Computed values

Compound & Symmetry & Method & ΔH$_f$ [eV per atom] \\
\hline
W$_2$MnRu & Fm$\bar{3}$m & rMS-RPBEl & 0.2 \\
CuHg2InTeS3 & P1 & r2SCAN+SOC & -0.4 \\
AuCuGa$_4$ & P4/mmm & LAK & -0.1 \\
Sc8Zr2ZnHg & I4/mmm & r²SCAN & -0.1 \\